Within r2SCAN, Mg at the Σ11 (332) symmetric tilt boundary about [1-10] in fcc Al (on Al sites, solute coverage 2.67 atoms/nm²) is found to have a shortest Mg-Mg contact of 2.82 angstrom, a closest Mg-Al approach of 2.91 angstrom and an expansion normal to the boundary relative to the clean boundary of 0.07 angstrom.